Calculated properties

DFT-LDA gives a 2D sheet of orthorhombic WTe2 (1-layer slab) a density of states within about 0.2 eV of the Fermi level of 0.165 states/eV per atom.

PBE+D3(BJ) predicts that a (001) film of AlCu (about 13 Å thick (on the ordered crystal's own axes)) has a density of states within about 0.2 eV of the Fermi level of 0.259 states/eV per atom.